DFT results

Q: What does PET-OMat-S (machine-learned potential) give for CdMg5Se6 (P3m1, no. 156)?
A: The polycrystalline shear modulus in the Voigt-Reuss-Hill approximation is 15.68 GPa, the Hill-averaged Young's modulus is 42.14 GPa, the elastic constant C11 is 70.43 GPa, the elastic constant C12 is 34.73 GPa, the elastic constant C13 is 30.14 GPa and the elastic constant C33 is 73.82 GPa.

Task: estimate the DFT-PBEsol result for Ti4RuFe3 (I4/mmm, no. 139).
Answer: average volume per atom 12.8 A^3/atom

Task: estimate the DFT-r2SCAN result for Pt3AgCu2Al2 (Pmmm).
Answer: unit cell dimension a 3.914 Å, unit-cell parameter b 4.002 Å, unit-cell parameter c 7.178 Å, calculated density 12.91 g/cc and avg. NN distance rNN 2.638 Å

Task: estimate the vdW-DF3-opt2 result for CaGeTe2 (Fd-3m).
Answer: average volume per atom 29.5 A^3/atom